Calculated properties

With r2SCAN ΔSCF on r2SCAN+rVV10 geometries, we obtain for a Se atom (in C3H9ClSbSeSi; bonded to Si and Sb; accepting an H bond from O) of the adsorbed product of the step O-SbCl2* + Se(SiMe3)2 → O-SbCl(Se(SiMe3))* + SiMe3Cl (earlier: SbCl3 binds at O-H and loses Cl as HCl) on (101) face of alpha-cristobalite SiO2 carrying 4.9 hydroxyls per square nanometre as single silanols (adsorbed at a surface density of 0.61 × 10¹⁴ per cm²) (remark: not checked against measurements; the product may have lower forms) an initial-state part of the Se 3d5/2 shift (relative to Se bonded to 2 Si in gaseous Se(SiMe3)2) of 0.94 eV.